Compound	Case	Method	Remark	Ground-state defect charge q for ε_F at the valence-band maximum of In2O3 (bixbyite) [e]	Energetically favoured charge state with the Fermi level at the CB edge of bixbyite-phase In2O3 [e]
O vacancy–N complex near the amorphous Al2O3/bixbyite In2O3(001) interface	distance from interface 1 into the amorphous Al2O3: 1.9 Å	HISS	one site in one model; shallow levels aren't counted	3	0.00